Computed values

- (101) Bi₂O₂Se surface (#139), 3.7 Å film: HSEsol electron affinity χ 3.36 eV